Computed values

Formula; Case; Method; Remark; Specific resistance added to the clean boundary's [fΩ m²]; Specific resistance [fΩ m²]; Mean electron reflection probability [%]; Landauer conductance per area [×10¹⁵ S/m²]
Cl at the Σ9 (221)[1-10] symmetric tilt boundary in face-centred cubic Cu; substituting for Cu, 1.3 solute atoms per nm²; r2SCAN + Landauer transport; "this method missed its lab check on pure metals' clean boundaries; may not be converged"; 0.194; 0.442; 33.5; 0.7580
Al at the Σ9 (114)[1-10] symmetric tilt grain boundary in bcc Mo; substituting for Mo, 4.75 solute atoms per nm²; r2SCAN + Landauer transport; "this method missed its lab check on pure metals' clean boundaries; may not be converged"; 0.201; 1.09; 57.3; 0.5251
N at the Σ7 (321)[-111] symmetric tilt grain boundary in fcc Rh; interstitial, 1.23 solute atoms per nm²; LAK + Landauer transport; "the same calculation in r2SCAN missed its lab check on pure metals' clean boundaries; may not be converged"; -0.006; 0.489; 53.2; 1.089
P at the Σ3 (111)[1-10] symmetric tilt grain boundary in bcc W; interstitial, 2.87 solute atoms per nm²; PBEsol + SOC + Landauer transport; "the same calculation in r2SCAN missed its lab check on pure metals' clean boundaries; the functionals differ widely on the added resistance; may not be converged; the boundary changed form in its last relaxation"; 0.12; 1.56; 55.3; 0.3538
interstitially B-doped Σ5 (310)[001] STGB in Al₃Sc (AuCu3 type); 1.89 solute atoms per nm²; LAK + Landauer transport; "the same calculation in r2SCAN missed its lab check on pure metals' clean boundaries; may not be converged"; 0.27; 2.08; 54.5; 0.2623
tungsten at a Σ7 (0001) twist boundary in hexagonal close-packed ruthenium; substituting for Ru, 0.75 solute atoms per nm²; r2SCAN + Landauer transport; "this method missed its lab check on pure metals' clean boundaries; may not be converged"; 0.014; 0.641; 51.9; 0.8103
Al substituting for Si at the Σ5 (310)[001] symmetric tilt grain boundary in fluorite CoSi2; 1.12 solute atoms per nm²; r2SCAN + Landauer transport; "this method missed its lab check on pure metals' clean boundaries; a lower structure may exist; may not be converged"; 0; 2.35; 65.1; 0.2774
substitutional Si on the Al site at the Σ5(210)[001] symmetric tilt grain boundary of CsCl-type RuAl; 0.84 solute atoms per nm²; PBEsol + Landauer transport; "the same calculation in r2SCAN missed its lab check on pure metals' clean boundaries; may not be converged"; 0.1; 1.80; 70.6; 0.3933
Ti replacing Si at the (101) twin boundary of C54-type TiSi₂; 1.24 solute atoms per nm², with a the shortest axis and c the longest; LAK + Landauer transport; "the same calculation in r2SCAN missed its lab check on pure metals' clean boundaries; may not be converged"; 0.457; 1.42; 47.9; 0.3371
Cl substituting for Si at the (111) twin boundary in MnP-type NiSi; 2.63 solute atoms per nm²; LAK + Landauer transport; "the same calculation in r2SCAN missed its lab check on pure metals' clean boundaries; may not be converged"; 0.66; 2.29; 58.2; 0.2540
Zn at the Σ11 (113)[1-10] symmetric tilt grain boundary in fcc Ir; substituting for Ir, 2.72 solute atoms per nm²; LAK + Landauer transport; "the same calculation in r2SCAN missed its lab check on pure metals' clean boundaries; may not be converged"; 0.194; 0.492; 49.7; 1.009
substitutional Si on the Al site at the Σ5(310)[001] symmetric tilt grain boundary of CsCl-type NiAl; 3.86 solute atoms per nm²; PBEsol + Landauer transport; "the same calculation in r2SCAN missed its lab check on pure metals' clean boundaries; may not be converged"; 0.203; 0.759; 43.3; 0.5704